{"formula": "pristine p(2×2) Si(100) with tilted dimers versus an amorphous HfO2 surface with a coverage of 6.7 OH per nm²", "case": "initial uptake of GeH4 with no inhibitor, precursor at 10 Pa", "xc": "transition-state theory on r2SCAN+rVV10 (no better than guessing on published processes)", "remark": "this method missed its lab check on sticking probabilities; first steps on ideal surfaces, not a film's selectivity; one patch of a glass that a learned potential made; the limits are for a further step that takes 1 s or no time; this approach missed its lab check on selectivity; uptake on bare Si may be too low", "lower limit of the log10 uptake rate ratio (bare Si/HfO2) at 400 °C": 5.7, "lower limit of the log10 uptake rate ratio (bare Si/HfO2) at 500 °C": 5.2, "lower limit of the log10 uptake rate ratio (bare Si/HfO2) at 600 °C": 4.5, "upper bound on log10 of the ratio of the uptake rate on bare Si to that on HfO2 at 400 °C": 10.3, "upper bound on log10 of the ratio of the uptake rate on bare Si to that on HfO2 at 500 °C": 9.2, "upper bound on log10 of the ratio of the uptake rate on bare Si to that on HfO2 at 600 °C": 7.9}
{"formula": "amorphous HfF4", "case": "reaction Hf(HCOO)4* → Hf vacancy + Hf(HCOO)4(g) at a top Hf atom (originally bonded to 6 F), 1.39 nm² cell", "xc": "RPBE//r2SCAN+rVV10", "remark": "not checked against measurements; one site of one small amorphous model", "E_des(etch product) [eV]": 0.68}
{"formula": "(110) face of bare molybdenum", "case": "ordered monolayer of the phosphonic acid C8H19O3P (R-PO(OH)2 → RPO3* + H2, R = octyl), 4.77 molecules per nm², 1 per cell", "xc": "BEEF-vdW on rev-vdW-DF2 geometries", "remark": "not checked against measurements", "SAM formation energy per molecule vs the unfunctionalized surface and gas-phase precursor (negative if exothermic) [eV]": -3.19, "substrate workfunction (WF) before SAM deposition [eV]": 4.79}
{"formula": "gas-phase dissociative electron attachment e⁻ + RhCp → Rh + Cp⁻", "xc": "r2SCAN-D4//ωB97X-D3(BJ)", "remark": "not checked against measurements; a ground state's spin is unsure; an atom's spin-orbit lowering may be too small", "reaction threshold energy from thermochemistry at 0 K [eV]": 1.43}
{"formula": "clean, fully strained Si0.25Ge0.75(001)-2×1, lattice-matched in plane to Si (strain −3.0%)", "case": "reaction BH3(g) → BH2* + H* (dissociative adsorption) at the two atoms of one dimer (bare Si and bare Si), 2.36 nm² cell", "xc": "rev-vdW-DF2//r2SCAN+rVV10", "remark": "not checked against measurements; one random arrangement of the alloy", "ΔE_ads before reaction (negative if bound) [eV]": -1.83, "reaction energy relative to the separated reactants [eV]": -1.79}
{"formula": "tetragonal Nb3Be2", "sg": "P4/mbm, #127", "case": "(001) top surface, current in that plane and perpendicular to [100], single crystal with fully diffuse surfaces", "xc": "r2SCAN + a Boltzmann size-effect model", "remark": "not checked against measurements; its bulk resistivity comes from a calculation that missed its lab check", "film resistivity ρ at t = 5 nm, T = 295 K [μΩ·cm]": 58.9, "film resistivity ρ at t = 10 nm, T = 295 K [μΩ·cm]": 53.2, "film resistivity ρ at t = 20 nm, T = 295 K [μΩ·cm]": 50.5}
{"formula": "adsorbate-free Cu2O(111)", "case": "ordered monolayer of the thiol C4H10S (R-SH → RS* + H*, R = butyl, H* on a surface anion), 4.84 molecules per nm², 3 per cell", "xc": "rev-vdW-DF2", "remark": "this kind of calculation missed its lab check; such tilts were far too large; a non-stoichiometric surface may be more stable; the molecules pull a cation off the surface, and may etch it", "average tail tilt angle from the surface normal [°]": 24}
{"formula": "gaseous HfCp(OH)2", "case": "name: (cyclopentadienyl)dihydroxohafnium", "xc": "binary-encounter-Bethe (BEB) theory on Hartree-Fock orbitals with an ωB97M-V threshold", "remark": "not checked against measurements; Hartree-Fock's electronic state may differ from DFT's", "⟨σ_ion v⟩ for Maxwellian electrons at kT_e = 2 eV [m³/s]": 1.6e-15, "⟨σ_ion v⟩ for Maxwellian electrons at kT_e = 3 eV [m³/s]": 7.6e-15, "⟨σ_ion v⟩ for Maxwellian electrons at kT_e = 5 eV [m³/s]": 3.4e-14, "⟨σ_ion v⟩ for Maxwellian electrons at kT_e = 10 eV [m³/s]": 1.4e-13}
{"formula": "NiAl", "sg": "Pm-3m", "case": "dissolved Pt, rich limits set by the pure elements or spontaneous vacancies, ignoring other compounds", "xc": "PBEsol on r2SCAN geometries", "remark": "the same calculation in r2SCAN missed its lab check; this route is in doubt", "activation energy for Al-vacancy-mediated diffusion at equilibrium under Ni-rich conditions, referenced to the most stable site [eV]": 2.84, "Q (V_Al mechanism, equilibrium, Al-rich, from the most stable site) [eV]": 6.01}
{"formula": "TaC", "sg": "Fm-3m", "case": "Ru migration by the vacancy mechanism, on C's site, paired with a vacancy of C, rich limits set by the pure elements or spontaneous vacancies, ignoring other compounds", "xc": "PBEsol on r2SCAN geometries", "remark": "the same calculation in r2SCAN missed its lab check; diffusion in real samples may be far faster", "diffusion activation energy at the equilibrium vacancy concentration under Ta-rich conditions [eV]": 2.61, "diffusion activation energy at the equilibrium vacancy concentration under C-rich conditions [eV]": 3.04}
{"formula": "gas-phase dissociative ionization e⁻ + Pt(CO)2(CNMe) → Pt(CO)2⁺ + CNMe + 2 e⁻", "case": "CNMe: methyl isocyanide", "xc": "r2SCAN-D4//ωB97X-D3(BJ)", "remark": "not checked against measurements", "reaction threshold energy from thermochemistry at 0 K [eV]": 10.71}
{"formula": "tetragonal SrTiO3", "case": "aluminum incorporated on the titanium sublattice (AlTi), charge +1, spin 1, about C1 symmetry, nucleus: Al with 6 O at 1.87 to 1.94 Å, part of the defect, 1.94 Å from the atom with the most spin", "xc": "r2SCAN on HSE06 geometries", "remark": "some of the distortion may be the host's own", "aluminum-27 nuclear quadrupole coupling eQV_zz/h [MHz]": -1.98, "net unpaired spin inside the atomic Voronoi polyhedron [electrons]": -0.017}
{"formula": "gaseous Zn(C12H27N2Si)(Et) (C12H27N2Si has SMILES CC(C)(C)[N-][Si](C)(C)CN1CCCCC1)", "case": "from the crystal with space group P-1, 2 formula units per primitive cell", "xc": "rev-vdW-DF2", "μ [D]": 2.61, "mean Zn–N bond distance [angstrom]": 2.083, "mean Zn–C bond distance [angstrom]": 1.962}
{"formula": "m-ZrO2", "case": "nitrogen incorporated on the oxygen sublattice next to a vacant oxygen site (NO–VO), charge 0, spin 1/2, on the O site with 4 Zr at a mean 2.21 Å and the O site with 3 Zr at a mean 2.09 Å, about C1 symmetry, nucleus: Zr with 5 O at 2.09 to 2.18 Å and 1 N at 2.12 Å, 4.14 Å from the atom with the most spin", "xc": "HSE", "remark": "hardly checked against measurements for such a metal; much of the isotropic part may be the PAW potential's error; the isotropic part is numerically unsure by about 3 MHz; the orbital term is left out, and may be large; the isotropic part lacks core polarization", "⁹¹Zr isotropic hyperfine coupling constant [MHz]": -32.0}
{"formula": "the reaction CH3CHNCH3* → CH3CNCH3* + H* on Al/Ir-terminated IrAl(110)", "xc": "rev-vdW-DF2", "C-H separation at the saddle point for the dissociating bond [angstrom]": 1.24, "ν‡ (magnitude of the imaginary frequency, fixed slab) [cm⁻¹]": 136, "Bader charge on the adsorbate in the transition state (net) [e]": -0.42, "zero-point energy correction to the forward activation energy [eV]": -0.12}
{"formula": "tBuNH2 adsorbed on Si(100)-(2×1), with one Cl on each dimer atom", "case": "coverage 0.85 per nm², intact", "xc": "r2SCAN+rVV10", "remark": "at best metastable, as a reacted form is lower in r2SCAN+rVV10", "min. nonbonded d(N···Cl), N in adsorbate, Cl in surface [angstrom]": 3.22}